With HSE06 hybrid DFT, we obtain for Ag<sub>2</sub>H<sub>6</sub>N<sub>2</sub>IBr [Pm] a calculated direct gap E<sub>g</sub>,dir of 3.359 eV. With LMBJ, we obtain for wurtzite CdSe [P63mc] (+1% biaxial strain in the (10-10) plane) a calculated E<sub>gap</sub> of 1.92 eV. Experimentally, unstrained CdSe (P63mc) has a band gap of 1.74 eV (300 K). With SOGGA, we obtain for Ag2ZnSnTe4 [I-4] a Hill-averaged shear modulus G<sub>H</sub> of 15.87 GPa, an aggregate Young's modulus Y (VRH) of 42.95 GPa, an elastic stiffness c11 of 62.12 GPa, an elastic stiffness c12 of 42.64 GPa, an elastic stiffness c13 of 42.01 GPa and an elastic stiffness c33 of 60.16 GPa. Calculations on ZrTiN [Cmmm] with TM yield an average DOS within approximately ±0.4 eV of the Fermi level of 0.539 states/eV per atom and a ΔE<sub>mix</sub> vs. Pnnm Zr<sub>2</sub>N and Pnnm Ti<sub>2</sub>N of 28.31 meV per atom. Calculations on SrRhZn [P-6m2] with HSE06 hybrid DFT (remark: without LO-TO splitting) yield a maximum zone-center phonon frequency (no LO-TO splitting) of 218 cm-1. With SevenNet-0 (machine-learned potential), we obtain for CuZnAl<sub>4</sub> [I4<sub>1</sub>/amd] a Hill-averaged shear modulus G<sub>H</sub> of 23.97 GPa, an aggregate Young's modulus Y (VRH) of 65.34 GPa, an elastic stiffness c11 of 99.89 GPa, an elastic stiffness c12 of 70.60 GPa, an elastic stiffness c13 of 65.27 GPa and an elastic stiffness c33 of 112.5 GPa. Calculations on YTlSTe [R3m] with PET-MAD-S 1.6 (machine-learned potential) yield a bulk modulus of 30 GPa. Calculations on CaScZn<sub>4</sub> [Pmmm] (+2% biaxial strain in the (001) plane) with HSE06 hybrid DFT (remark: without LO-TO splitting) yield a maximum zone-center phonon frequency (no LO-TO splitting) of 211 cm-1.